First-principles data

[DFT (PBEsol)] Cd2SSe in P3m1: cell volume per atom = 26.5 Å^3/atom
[DFT (PBEsol)] Mg2SSe in P-4m2: ΔEf = -1.31 eV atom⁻¹
[DFT (PBEsol)] NbTaC2 in P4/mmm, in the ZrTaC2 lattice: second-order elastic constant C13 = 101.3 GPa, second-order elastic constant C33 = 557.3 GPa, second-order elastic constant C44 = 162.4 GPa, isotropic Poisson ratio (VRH) = 0.196, vL (polycrystal) = 6.898 km/s, isotropic aggregate VS = 4.242 km/s
[PET-MAD-S 1.6 (machine-learned potential)] AuAgSn2 in P-3m1 (remark: without LO-TO splitting): maximum zone-center phonon frequency (no LO-TO splitting) = 170 cm-1
[r²SCAN+rVV10] WSTe in R3m, (0001) biaxial strain, ε = +1%: calculated smallest valence-to-conduction band gap at the same k-point = 1.505 eV
[PET-OMat-S (machine-learned potential)] Hf2Ru2VN5 in I4/mmm: cell volume per atom = 10.5 Å^3/atom
[DFT (PBE)] TiWO5 in I4mm: calculated smallest valence-to-conduction band gap at the same k-point = 0.733 eV
[SevenNet-l3i5 (machine-learned potential)] K3Ta2NbO9 in P4/mmm: cell volume per atom = 13.2 Å^3/atom
[PET-OMat-S (machine-learned potential)] CdZnSeTe in Pmm2: lowest optical phonon frequency at Γ (imaginary shown as negative) = 47.05 cm-1
[HSE06 hybrid DFT] InBCO, sheet: calculated energy band gap = 2.02 eV
[LAK] Mn3SnN in R-3m, under biaxial strain of +1.5% in the (0001) plane, other dimensions fixed: calculated energy band gap = 0.00 eV
[vdW-DF-cx] AlBNSb in Cm, -2.25% uniaxial strain along [010]: cell volume per atom = 15.9 Å^3/atom